DFT results

Q: What does MEAM (force field) give for AlPt8 [I4/mmm] (uniaxial [001] strain of -3%, laterally clamped)?
A: The strain energy Es is 15.65 meV per atom and the longitudinal stress in uniaxial tension (+) or compression (−) is -11.66 GPa.

Task: estimate the GGA-PBEsol result for MnFe3Si4 [R3] (-1.6% biaxial strain in the (0001) plane) (remark: doubtful).
Answer: strain energy Es 9.428 meV per atom

Q: What does r2SCAN+D3(BJ) give for silver [Im-3m] (+3.6% uniaxial strain parallel to [001]) (remark: doubtful)?
A: The strain energy Es is -5.000 meV per atom.

Q: What does SevenNet-l3i5 (machine-learned potential) give for AuY4AsSe2 [P2/m] (uniaxial [010] strain of +1.6%, laterally clamped)?
A: The strain energy Es is 1.976 meV per atom and the longitudinal stress in uniaxial tension (+) or compression (−) is 1.535 GPa.

Task: estimate the GGA-PBEsol result for ordered Hg0.2Zn0.8S0.4Se0.6 [R3m] (-1.6% (10-10) biaxial strain).
Answer: strain energy Es 4.143 meV per atom and mean in-plane stress (negative in compression) -1.785 GPa

Q: What does PET-OMat-S (machine-learned potential) give for platinum pernitride [Pa-3] (uniaxial [001] strain of +1.5%, laterally clamped)?
A: The strain energy Es is 4.177 meV per atom and the longitudinal stress in uniaxial tension (+) or compression (−) is 9.260 GPa.

Q: What does bond-order (force field) give for zinc telluride [P6_422] (-1% (10-10) biaxial strain)?
A: The strain energy Es is 1.636 meV per atom and the mean in-plane stress (negative in compression) is -1.071 GPa.

Task: estimate the PET-OMAD-S (machine-learned potential) result for Pb4SbAsBr2 [I-4m2] (+4.5% biaxial strain in the (001) plane, other dimensions held).
Answer: strain energy Es 34.29 meV per atom and mean in-plane stress (negative in compression) 3.468 GPa

Q: What does SevenNet-l3i5 (machine-learned potential) give for ZnNi4U [F-43m] (+0.8% (001) biaxial strain)?
A: The strain energy Es is 0.818 meV per atom and the mean in-plane stress (negative in compression) is 1.211 GPa.

Q: What does PET-MAD-S 1.6 (machine-learned potential) give for C40 chromium disilicide (+1.5% biaxial strain parallel to (0001), zero out-of-plane strain)?
A: The strain energy Es is 7.113 meV per atom and the mean in-plane stress (negative in compression) is 6.310 GPa.

Q: What does PET-OMAD-S (machine-learned potential) give for VNb3O10 [P1] (-0.8% (001) biaxial strain)?
A: The strain energy Es is 0.919 meV per atom and the mean in-plane stress (negative in compression) is -1.644 GPa.

Task: estimate the CHGNet 0.3.0 (machine-learned potential) result for ordered Sn0.5Si0.5O2 [P312] (-1.5% (0001) biaxial strain) (remark: doubtful: the cell's symmetry or starting geometry may have kept it from a lower structure).
Answer: strain energy Es 2.809 meV per atom and mean in-plane stress (negative in compression) -1.750 GPa